formula, symmetry, case, functional, electron work function [eV]
skutterudite LaRu4As12, -, "(110) facet, terminated by a half-occupied layer of As, with Ru2As2 beneath", DFT (r2SCAN), 4.79
Ta5B2P, I4/mcm, "(101) surface, ending in B over Ta", DFT (r2SCAN), 4.27
Ag3PdF8, "R-3m, #166", "(01-12) facet, terminated by a half-occupied layer of Ag, with F beneath", DFT (r2SCAN), 6.54
La2Pd3ZnSn4, "P-4m2, #115", "(001) facet, Pd-terminated, with 2 Sn beneath", DFT (r2SCAN), 4.56
Sr2PtGa3, "P-6m2, #187", "(10-12) facet, terminated by 2 Ga, with Sr beneath", DFT (r2SCAN), 3.36
NiPt2Ag, "R-3m, #166", "(10-14) facet, NiPt2Ag-terminated, with NiPt2Ag beneath", DFT (r2SCAN), 5.03
Ti2AlC, "R3m, #160", "(0001) facet, Al-terminated, with Ti beneath", DFT (r2SCAN), 4.21
YRh3C, "Pm-3m, #221", "(100) facet, YRh-terminated, with Rh2C beneath", DFT (r2SCAN), 3.63
Ti3PtGa2, P4/mmm, "(100) surface, ending in PtGa2 over 3 Ti", DFT (r2SCAN), 4.75
Ni2ZrSn, Fm-3m, "(100) surface, ending in half a plane of Ni over ZrSn", DFT (r2SCAN), 4.24
Pt5SnP, "P4/mmm, #123", "(100) facet, terminated by a half-occupied layer of Pt2Sn, with Pt3P beneath", DFT (r2SCAN), 4.68
Sr3Ir4In4, I-43m, "(110) surface, ending in In over 2 Sr", DFT (r2SCAN), 3.35
YPd2Sb, "Fm-3m, #225", "(100) facet, terminated by a half-occupied layer of Pd, with YSb beneath", DFT (r2SCAN), 3.77
half-Heusler TiPtGe, -, "(100) facet, TiGe-terminated, with Pt beneath", DFT (r2SCAN), 3.77
Y3Mg3RhPtCu, "P-6, #174", "(10-10) facet, terminated by a half-occupied layer of Mg, with YMgCu, Mg and Rh beneath", DFT (r2SCAN), 3.34
Hf2CuAu, "P4mm, #99", "(001) facet, Cu-terminated, with Hf beneath", DFT (r2SCAN), 4.59
PtSnTe, "P213, #198", "(110) facet, terminated by 2 Te, with Pt2SnTe beneath", DFT (r2SCAN), 5.15
Cu2HgSiTeS3, Cm, "(11-1) surface, ending in half a plane of Hg over S", DFT (r2SCAN), 4.76
BaCuSb, "P63/mmc, #194", "(10-12) facet, CuSb-terminated, with 2 Ba beneath", r2SCAN+rVV10, 3.10
AsTeSe4, C2/m, "(201) surface, ending in half a plane of Se over Se and As", r2SCAN+rVV10, 5.22
Ti2Sn3, "Cmce, #64", "(100) facet, terminated by Ti0.75Sn0.75 (out of TiSn), with TiSn2 beneath", DFT (r2SCAN), 4.12
LaNiGa, "P21/c, #14", "(100) facet, La-terminated, with Ga beneath", DFT (r2SCAN), 2.92
Sc2Mo3Si4, "Pnma, #62", "(100) facet, Si-terminated, with 4 Sc beneath", DFT (r2SCAN), 3.49
La2Cu3Ga, "Fmmm, #69", "(001) facet, terminated by 2 La, with CuGa beneath", DFT (r2SCAN), 2.62